Calculations on an indium-on-aluminum substitution (InAl) in B2 cobalt aluminide (substitution level 1/16) with PBEsol+DMFT yield a largest long-lived d-shell local moment in the paramagnetic state of 0.161 Bohr magnetons and a largest instantaneous d-shell moment m_inst of 1.324 Bohr magnetons.

Calculations on a neutral aluminum self-interstitial (Al(i)) in LaInAl [P31m] (supercell of 27 atoms) with GGA-PBEsol (remark: doubtful: the cells may differ in a second way, such as a distortion that only some of them made, so their differences needn't come from the stated change) yield a DOS within ~0.4 eV of EF of 0.513 states/eV per atom.